First-principles data

With PBE0-D3(BJ)//ωB97X-D3(BJ), we obtain for the gas-phase ion-pair formation e⁻ + ZrPh(OMe)3 → Zr(OMe)3⁺ + Ph⁻ + e⁻ (remark: not checked against measurements) a thermodynamic threshold energy at 0 K of 8.36 eV. Calculations on the gas-phase dissociative ionization e⁻ + Al(EtCp)Me2 → AlMe2⁺ + EtCp + 2 e⁻ with CCSD(T)//ωB97X-D3(BJ) (remark: not checked against measurements) yield a thermodynamic threshold energy at 0 K of 9.58 eV. Calculations on the gas-phase ion-pair formation e⁻ + MoO(NMe2)2 → MoO(NMe2)⁻ + NMe2⁺ (rearranged) + e⁻ with B2GP-PLYP-D3(BJ)//ωB97X-D3(BJ) (remark: not checked against measurements; spin-contaminated) yield a thermodynamic threshold energy at 0 K of 8.51 eV. Calculations on the gas-phase dissociative electron attachment e⁻ + SnCl3(OMe) → SnCl2(OMe) + Cl⁻ with CCSD(T)//ωB97X-D3(BJ) (remark: not checked against measurements) yield a thermodynamic threshold energy at 0 K of 0.11 eV. With ωB97M-V//ωB97X-D3(BJ), we obtain for the gas-phase dissociative ionization e⁻ + RhCp(CO)(thf) → RhCp(thf) + CO⁺ + 2 e⁻ (thf: tetrahydrofuran) (remark: not checked against measurements) a thermodynamic threshold energy at 0 K of 16.13 eV. With ωB97M-V//ωB97X-D3(BJ), we obtain for the gas-phase dissociative ionization e⁻ + P(NMe2) → P + NMe2⁺ (rearranged) + 2 e⁻ (remark: not checked against measurements) a thermodynamic threshold energy at 0 K of 8.76 eV. With r²SCAN-D4//ωB97X-D3(BJ), we obtain for the gas-phase ion-pair formation e⁻ + VCl3(OtBu) → VCl2(OtBu)⁺ + Cl⁻ + e⁻ (remark: not checked against measurements) a thermodynamic threshold energy at 0 K of 7.71 eV. With ωB97M-V//ωB97X-D3(BJ), we obtain for the gas-phase dissociative ionization e⁻ + Pt(CO)2(PMe3) → Pt(CO)(PMe3) + CO⁺ + 2 e⁻ (remark: not checked against measurements) a thermodynamic threshold energy at 0 K of 15.14 eV. Calculations on the gas-phase dissociative ionization e⁻ + Si(OMe)3(acac) → Si(OMe)2(acac) + OCH3⁺ (rearranged) + 2 e⁻ (acac: acetylacetonato) with B2GP-PLYP-D3(BJ)//ωB97X-D3(BJ) (remark: not checked against measurements) yield a thermodynamic threshold energy at 0 K of 10.23 eV. Calculations on the gas-phase ion-pair formation e⁻ + SePhCl → SeCl⁻ + Ph⁺ + e⁻ with B2GP-PLYP-D3(BJ)//ωB97X-D3(BJ) (remark: not checked against measurements) yield a thermodynamic threshold energy at 0 K of 8.95 eV. With r²SCAN-D4//ωB97X-D3(BJ), we obtain for the gas-phase dissociative ionization e⁻ + MgCp2(NH3) → MgCp(NH3) + Cp⁺ + 2 e⁻ (remark: not checked against measurements) a thermodynamic threshold energy at 0 K of 11.43 eV. With ωB97M-V//ωB97X-D3(BJ), we obtain for the gas-phase dissociative ionization e⁻ + SbMe2(NEtMe) → SbMe2⁺ + NEtMe + 2 e⁻ (remark: not checked against measurements) a thermodynamic threshold energy at 0 K of 9.66 eV. Calculations on the gas-phase dissociative electron attachment e⁻ + CoCp(chd) → CoCp⁻ + chd (chd: 1,3-cyclohexadiene) with B2GP-PLYP-D3(BJ)//ωB97X-D3(BJ) (remark: not checked against measurements; a structure keeps a stray imaginary mode) yield a thermodynamic threshold energy at 0 K of 2.74 eV. With CCSD(T)//ωB97X-D3(BJ), we obtain for the gas-phase dissociative ionization e⁻ + GaCl3(OMe2) → GaCl3 + Me2O⁺ + 2 e⁻ (remark: not checked against measurements) a thermodynamic threshold energy at 0 K of 11.04 eV. Calculations on the gas-phase dissociative electron attachment e⁻ + WCl5(NiPr2) → WCl5⁻ + NiPr2 with r²SCAN-D4//ωB97X-D3(BJ) (remark: not checked against measurements) yield a thermodynamic threshold energy at 0 K of -1.21 eV. With ωB97M-V//ωB97X-D3(BJ), we obtain for the gas-phase dissociative ionization e⁻ + Cr(C6H6)(CO)2 → Cr(C6H6)(CO)⁺ + CO + 2 e⁻ (remark: not checked against measurements; a ground state's spin is unsure) a thermodynamic threshold energy at 0 K of 6.40 eV.